First-principles data

| Formula | Symmetry | Case | Method | Result |
|---|---|---|---|---|
| Bi2Rh2NbY | Pmn2_1 | - | r2SCAN | wavenumber of the highest-lying longitudinal polar phonon 248 cm-1 |
| GdCuS2 | P21/c | at 300 K | r2SCAN | phonon frequency at 50% of cumulative κ_lat (grain size 100 nm) 44 cm-1; phonon frequency at 90% of cumulative κ_lat (grain size 100 nm) 127 cm-1 |
| CTAS (TaAl3Ca3Si2O14) | - | - | r2SCAN | elastic constant C11 165 GPa; elastic constant C12 74.8 GPa; elastic constant C13 80.8 GPa; elastic constant C33 241 GPa; elastic constant C44 51.5 GPa; elastic constant C14 -1.2 GPa |
| WTe2 | R3m | 300 K | r²SCAN+rVV10 | phonon frequency at 50% of cumulative κ_lat (grain size 100 nm) 60 cm-1; phonon frequency at 90% of cumulative κ_lat (grain size 100 nm) 96 cm-1 |
| LaNiIn4 | Cmcm | - | r2SCAN | average frequency weighted by the La partial VDOS 97 cm-1; average frequency weighted by the Ni partial VDOS 159 cm-1; average frequency weighted by the In partial VDOS 103 cm-1 |
| Rh2YSi2 | I4/mmm | - | r2SCAN | one-dimensional rms displacement of Y atoms at 0 K 0.038 angstrom; one-dimensional rms displacement of Rh atoms at 0 K 0.032 angstrom; one-dimensional rms displacement of Si atoms at 0 K 0.045 angstrom |
| Ca3Si2P4 | P21/c | - | r2SCAN | Fröhlich polaron coupling constant for holes 0.822; stabilisation energy of the hole polaron 32 meV; polaronic hole mass 0.88 m_0; average LO phonon energy 39 meV |
| AgThPO | P4/nmm | p-type conduction | HSE06+SOC | maximum power factor divided by relaxation time at room temperature 3.1 ×10¹⁰ W/(m K² s); maximum power factor divided by relaxation time at 600 K 11 ×10¹⁰ W/(m K² s); maximum power factor divided by relaxation time at 900 K 21 ×10¹⁰ W/(m K² s) |